Calculated properties

crystal & symmetry & system & functional & remark & result \\
\hline
alpha-aluminium oxide & R-3c, no. 167 & Ca–Si defect pair (Ca_Al–Si_Al), charge -1, spin 1/2, about C1 symmetry, nucleus: Si with 3 O at 1.67 to 1.75 Å, part of the defect and with the most spin & DD-PBE0 on HSE06 geometries & this charge is never the stable one; the isotropic part lacks core polarization & ²⁹Si Fermi contact term -2530 MHz; A_dip(²⁹Si) (A∥ = A_iso + 2A_dip) -49.6 MHz \\
a-InGaZnO (In:Ga:Zn = 10:1:1) & - & In atom (bonded to 5 O; 2.86 Å from the defect) at interstitial H (charge -1; as a hydroxyl; nearest metals Ga at 2.5 Å, In at 2.7 Å, In at 2.9 Å, In at 2.9 Å and In at 2.9 Å) & LAK on r²SCAN geometries & such values missed their lab check, which had only other elements; a learned potential made the glass; metals trap two of the electrons, and in HSE06 such forms are almost never as stable as charge +1 & nuclear quadrupole interaction constant C_Q(¹¹⁵In) 183 MHz \\
monoclinic ZrO2 of space group P21/c doped with Sc at a 6.25% cation-site fraction and Cl at a 3.12% anion-site fraction & - & fully relaxed, single Zr30Sc2O62Cl2 SQS & r²SCAN+rVV10 & - & β 98.9 deg; cell volume divided by the number of cation sites 35.17 Å³ \\
monoclinic hafnium dioxide & P21/c, no. 14 & Nb–S defect pair (Nb_Hf–S_O), charge -1, spin 1, on the O site with 3 Hf at a mean 2.08 Å, about C1 symmetry, nucleus: Hf with 6 O at 2.04 to 2.34 Å and 1 S at 2.37 Å, 4.41 Å from the atom with the most spin & HSE06 & - & local spin population from Voronoi analysis 0.019 electrons; spin-up minus spin-down s occupation in the atom's PAW sphere 0.001 electrons; atomic p spin population ρp (PAW sphere) 0.001 electrons; d-projected spin magnetization within the atom's PAW sphere 0.016 electrons \\
(111)-oriented polar orthorhombic ZrO2 (space group Pca2_1) between short-circuited (0001)-oriented ruthenium electrodes & - & 6 cation planes thick, hcp Ru strained to fit the film, abrupt single-domain model, polarization counted from cubic fluorite, with 1/2 O removed for each outermost cation at its top interface, polarized away from the top interface & r²SCAN+rVV10 & not checked against measurements & P⊥(mid-film)/P⊥(bulk) 118 % \\
α-cristobalite SiO2(101) surface with a single-silanol density of 4.9 nm⁻² & - & reaction O-WF5* + H2 → O-WHF4* + HF (co-reactant's ligand exchange; following O-H* + WF6 → O-WF5* + HF; the grafted W is bonded to one O of the surface), slab model with a 1.63 nm² lateral cell & transition-state theory on rev-vdW-DF2//r²SCAN+rVV10 & r2SCAN+rVV10 missed its lab check on barriers & common logarithm of the barrier-crossing frequency per free site, in s⁻¹, from the gas at 1 Torr and 100 °C -19.6; common logarithm of the barrier-crossing frequency per free site, in s⁻¹, from the gas at 1 Torr and 200 °C -14.8; common logarithm of the barrier-crossing frequency per free site, in s⁻¹, from the gas at 1 Torr and 300 °C -11.6; common logarithm of the barrier-crossing frequency per free site, in s⁻¹, from the gas at 1 Torr and 400 °C -9.4 \\
ClF3 adsorbed on Si0.5Ge0.5(100)-(2×1), with one Cl on each dimer atom & - & coverage 0.82 per nm², intact & r²SCAN+rVV10 & one random arrangement of the alloy; at best metastable, as a reacted form is lower in r2SCAN+rVV10 & E_def(surface) 0.15 eV; ΔE_def of the adsorbate 0.16 eV; interaction term of the adsorption energy, with adsorbate and surface in their deformed geometries -0.79 eV; Ec^nl contribution to E_ads -0.25 eV; adsorption-induced change in zero-point energy 0.01 eV; highest harmonic wavenumber of the adsorbate 660 cm⁻¹ \\
gaseous ZnCl(Me-amd) & - & name: chloro(N,N'-dimethylacetamidinato)zinc & G0W0@ωB97X-D3(BJ)//ωB97X-D3(BJ) & - & vertical ionization energy from occupied level 1 (counted from the HOMO, degenerate levels as one) 8.3 eV \\
barium-doped Hf0.5Zr0.5O2 in the polar Pca2_1 phase, Ba on 3.12% of cation sites with compensating V_O on 1.56% of O sites & - & (001) layer under equibiaxial strain of 0%, one Zr16Hf15BaO63 special quasi-random cell, domain-wall-free polarization reversal through the tetragonal phase & r²SCAN+rVV10 & not checked against measurements; the tetragonal structure is no minimum here, so the path may pass by others & polarization reversal barrier 69.1 meV per formula unit; total energy change on polarization reversal with the dopant configuration frozen 51.2 meV per formula unit; Psp (half the switching charge along c) 47.0 μC/cm² \\
anatase (titania) & - & N–Y defect pair (N_O–Y_Ti), charge -1, spin 1/2, about C2v symmetry, nucleus: O with 3 Ti at 1.92 to 1.98 Å, 2.93 Å from the atom with the most spin, mean of 2 alike & PBEsol on HSE06 geometries & this charge is never the stable one & ¹⁷O hyperfine coupling (Axx + Ayy + Azz)/3 0.21 MHz; anisotropic part b of the ¹⁷O hyperfine interaction (A∥ = a_iso + 2b) -0.33 MHz; nuclear quadrupole coupling constant of ¹⁷O -1.35 MHz; local spin population from Voronoi analysis -0.002 electrons \\
Ge (Fd-3m) doped with 0.781 at.% substitutional O (3.4×10²⁰ cm⁻³) & - & periodic array of neutral dopants, at the undoped r2SCAN lattice, site symmetry mm2, no spin-orbit coupling, conduction band edge taken at L & TASK on r²SCAN geometries & not checked against measurements; another form is close in energy, and other methods may prefer it; its carriers are neither clearly free nor bound & ΔEC on doping (host-core aligned) 0.022 eV; spectral weight PKm(k) of the conduction band edge state 89 %; O-projected weight of the conduction-band edge 0.2 % \\
SiO2/Si(001) stack (structure 3) & - & Si atom (bonded to 1 H at 1.59 Å and 3 Si at 2.33 to 2.34 Å; bonded to the added H; 8.6 Å into the Si from the other interface) at interstitial H (charge +1; 8.3 Å into the Si from the interface) in a stack & HSE06 ΔSCF & atoms' shifts narrowly missed their lab check; one small model of the interface; the frozen core made Si's shifts 12% too large in test molecules & Si 2p core-level shift relative to the same atom in the defect-free structure 1.12 eV \\
aqueous cleavage of the Si-O bond of Si(CF3)(OH)2-OSiH3 (a cluster model of a low-k film or a silane's monolayer) by HF with H3O⁺ & - & associative reaction path, 1 M etchant as a preformed complex, 3 added explicit waters & ωB97M-V/SMD//B3LYP-D4 & this method missed its lab check & gas-phase electronic contribution to the activation free energy at 25 °C 5.2 kJ mol⁻¹; ΔΔG‡_solv (continuum model, 25 °C) -39.3 kJ mol⁻¹; contribution of the zero-point energy change to the free energy of activation at 25 °C 13.5 kJ mol⁻¹; ΔH‡_thermal (25 °C, excl. ZPE) -2.0 kJ mol⁻¹; −TΔS‡ at 25 °C 60.3 kJ mol⁻¹ \\
the reaction Ni(PF3)4* → Ni(PF3)3* + PF3* on Ni/Si-terminated NiSi(111) precovered with 5.2 Cl per nm² & - & 1.54 nm² cell & harmonic transition-state theory on rev-vdW-DF2 & this method missed its lab check on clean surfaces' barriers; the barrier may be too high, as the path starts above the reactants' lowest state; the layer rearranges into a higher form than its reference, and a lower one may exist; the search may have missed a lower arrangement of the layer; may be too fast, as any rise to the separated fragments isn't counted & 200 °C forward rate constant, log10(k/s⁻¹) -2.4; 300 °C forward rate constant, log10(k/s⁻¹) 0.5; 400 °C forward rate constant, log10(k/s⁻¹) 2.6; log10 of the reactive sticking coefficient at 300 °C, neglecting site blocking by the layer -12.6 \\
gaseous CuC3F5O2 in the saturated vapor over solid Cu4(C3F5O2)4 (C3F5O2 has SMILES O=C([O-])C(F)(F)C(F)(F)F) & - & molecular crystal, space group P-1, 2 formula units per primitive cell, an ordered model of a disordered crystal & PBE0-D4//rev-vdW-DF2 & the same calculation in rev-vdW-DF2 missed its lab check on differences between like compounds; melting and decomposition are ignored; this method overstates metal-organics' vapor pressures, on average over tenfold; the crystal's bond lengths may be wrong, to judge by measurements; a very soft mode may overstate the entropy and pressure & equilibrium mole fraction at the temperature corresponding to a vapor pressure of 1 mmHg 2e-15 \\
hydroxylated hexagonal La2O3(0001) with a surface OH concentration of 10.0 × 10¹⁴ cm⁻² & - & reaction OH* + phenol → OPh* + H2O (surface group's replacement), slab model with a 1.20 nm² lateral cell & r²SCAN+rVV10 & not checked against measurements; a barrierless path may exist; a higher saddle may lie on the way; the product isn't quite the equation's; the saddle covers only a later part of the step; the saddle covers only part of the step & backward barrier from the adsorbed products 0.11 eV \\
Nb_5 on clean β-Mo2N(001) & - & lowest-energy isomer identified, without surface reaction & r²SCAN+rVV10 & this method missed its lab check; rests on an intact structure that is metastable against reacting with the surface; the slab's magnetism may be an artefact & fragmentation energy, N → 3 + 2 atoms, both fragments adsorbed 1.95 eV \\
magnesium aluminum oxide spinel & Fd-3m, no. 227 & substitutional Zn on the Mg site & r2SCAN & this charge state isn't settled & shortest Zn–O bond length, q = +1 1.91 Å; Zn dopant offset from the lattice site at q = +1 0.04 Å \\
titanium monocarbide & Fm-3m, no. 225 & N interstitial defect, N_C plus the kicked-out C atom, p_N2 = 1 bar, competing compounds not considered & PBEsol on rescaled r²SCAN geometries & not checked against measurements; the lowest interstitial has a host atom off its site, which may take a high barrier to reach; in the undisturbed crystal it would dissolve less, bind to vacancies much more strongly and perhaps move faster & log10 of the nitrogen solubility (atoms per host atom) at 100 °C -12.8; log10 of the nitrogen solubility (atoms per host atom) at 400 °C -8.6; log10 of the nitrogen solubility (atoms per host atom) at 800 °C -6.6 \\
H2O attack on the Si–Si bond of the silicon model cluster SiF3–SiF3 in aqueous solution & - & associative pathway in pure water, 3 extra explicit H2O & ωB97M-V/C-PCM//B3LYP-D4 & this method missed its lab check; in ωB97M-V/SMD it lies below a neighboring minimum, so is no barrier from that side & G_rel of the 4th TS (H transfer, 25 °C, zero at separated reactants) 5.1 kJ mol⁻¹ \\
dimerized Si(100) slab (2×1 reconstruction, one terminal H per dimer atom) & - & band of the skeletal bend at CH bonded to two C and Hf (the 2nd highest in wavenumber of 3 such; 2 modes per cell) at the reacting site after the step Si-H* + Hf(MeCp)2Me(OMe) → Si-Hf(MeCp)2(OMe)* + CH4, computational cell 1.2 nm² in area & r²SCAN+rVV10 & not checked against measurements; the product may have lower forms & IR intensity per cell with the field normal to the surface 0.1 km/mol \\
the aqueous cleavage of the Ge-Si bond of GeH(SiH3)2-SiH3 (a cluster model of SiGe) by acid hydrolysis with H3O⁺ & - & 3 further explicit waters, etchant at 1 mol/L, direct path with no adduct & ωB97M-V/C-PCM//B3LYP-D4 & this method missed its lab check; ωB97M-V's barriers for Ge and SiGe are far above those from measured etch rates & effective activation Gibbs energy at 25 °C (maximum rise above the lowest preceding minimum, reactants included) 207.9 kJ mol⁻¹; log₁₀(k_TST/s⁻¹) per bond (25 °C, [etchant] = 1 M) -23.6 \\
hydroxylated (111) surface of bixbyite-type In2O3 with a bridging OH coverage of 3.4 nm⁻² & - & surface In atom (bonded to 5 O; 1.5 Å below the adsorbate-free surface's top heavy atom) beside the adsorbed product of the step O-ZnEt* + H2O → O-Zn(OH)* + C2H6 (earlier: ZnEt2 binds at O-H and loses Et as C2H6), areal coverage of 0.56 per square nanometer & PBEsol ΔSCF on r²SCAN+rVV10 geometries & its lab check passed, but had no case like this; the product may have lower forms & indium 3d5/2 core-electron binding energy shift (ΔCEBE) from the same level in the substrate 0.50 eV \\
supported Re_5 cluster on a graphene sheet & - & lowest-energy isomer identified, without surface reaction & PBEsol & the same calculation in r2SCAN+rVV10 missed its lab check & energy released per atom when isolated adatoms aggregate into the cluster (positive if exothermic) 4.16 eV; detachment energy of one atom to an isolated adatom 5.59 eV \\
O interstitial near the o-Hf0.5Zr0.5O2(100)/a-SiO2 interface & - & 3.0 Å into the orthorhombic Hf0.5Zr0.5O2 from interface 2, bonded to 1 Hf + 2 Zr at charge +1, bonded to 1 Hf + 2 Zr at charge -2, Fermi level at the VBM of orthorhombic Hf0.5Zr0.5O2, against O2 molecules & HSE06 & one site in one model; the defect moves or rebonds away from this site; its depth differs with its charge; not checked against measurements & defect formation energy in charge state -1 4.34 eV; defect formation energy in charge state -2 6.11 eV \\
amorphous Ga-Zn oxide (Ga:Zn = 2:1) & - & H atom (neighbours Ga at 1.61 Å (which has 4 O), Zn at 2.11 Å (4 O); nearest O at 2.38 and 2.47 Å) at interstitial H (charge -1; as H on metal; nearest metals Ga at 1.6 Å, Zn at 2.1 Å, Ga at 2.3 Å, Ga at 2.9 Å and Ga at 3.1 Å) & r2SCAN & such values missed their lab check, which had only other elements; a learned potential made the glass; usually not the lowest form at this charge; includes a lasting rearrangement of the glass & C_Q(²H) 0.064 MHz; EFG tensor asymmetry 0.25 \\
substitutional N on the O site near the interface of Al2O3 on GaN(0001) & - & a-Al2O3/GaN(0001) (Ga face) interface 1, site in the a-Al2O3 0.8 Å from the interface, 2 Al + 1 Ga neighbours & r2SCAN & one site in one model; the same calculation in HSE06 missed its lab check & spacing of the (q/q−1) and (q+1/q) charge transition levels, U_eff = ε(q/q−1) − ε(q+1/q), at q = 0 0.55 eV \\
first transition state for Si-O bond cleavage by HF with H3O⁺ in the SiGe cluster model SiH(GeH3)2-OH in water & - & 3 further explicit waters, etchant at 1 mol/L, its parts already together, associative path; at this point: Si-F forms and 3 H transfers & ωB97M-V/SMD//B3LYP-D4 & - & Wiberg bond index of the Si–O bond to the leaving group 0.52; intrinsic atomic orbital partial charge on the central silicon atom 0.68 e; charge of the departing O atom in the intrinsic atomic orbital basis -0.73 e; bond order (Wiberg) of the nascent Si–F bond 0.14 \\
indium vacancy near the interface of (110)-oriented In0.5Ga0.5As with Al2O3 & - & 2.6 Å deep in In0.5Ga0.5As at the lower interface 2, In0.5Ga0.5As(110)/Al2O3, 4 As neighbours & TASK & one site in one model; shallow levels aren't counted; includes a wider rearrangement of the stack; the defect moves or rebonds away from this site; a charge may be bound only by the small cell & lowest-energy charge state with the Fermi level at the In0.5Ga0.5As valence band edge -1 e; thermodynamically stable charge state at EF = E_CBM in In0.5Ga0.5As -3 e \\
Ge(100)-(2×1):H,OH (one of each per dimer, OH at the same end of every dimer in a row) & - & gain peak (mostly the bend of OH bonded to Ge) in the infrared difference spectrum (after less before, reacting groups only, field normal to the surface, 20 cm-1 line width) of the step O-H* + Hf(NMe2)4 → O-Hf(NMe2)3* + HNMe2, computational cell 1.3 nm² in area & r²SCAN+rVV10 & the product may have lower forms & harmonic frequency 1133 cm⁻¹ \\
HfCp(NMe2)3 adsorbed on bare β-Si3N4(0001) & - & molecular adsorbate, areal density 0.67 nm⁻² & HSE06-D3//r²SCAN+rVV10 & not checked against measurements; partly dissociated, with a bond stretched by over 18%; the surface is metastable, as it has a lower form; at best metastable, as a reacted form is lower in r2SCAN+rVV10 & adsorption energy E_ads (negative = exothermic) -6.39 eV \\
a shorted capacitor of polar (Pca21) Hf0.5Zr0.5O2 (001) between RuAl(110) electrodes & - & 8 cation planes thick, ordered alloy, CsCl-type RuAl strained to fit the film, abrupt single-domain model, polarization counted from cubic fluorite, with 1/2 O removed and 1/2 N added for each outermost cation at its top interface, polarized away from the top interface & r²SCAN+rVV10 & not checked against measurements; includes any change in the interface's reconstruction & energy change from the stoichiometric interface (relative to O2 and N2 at 0 K, uncorrected) 2.48 eV per O replaced \\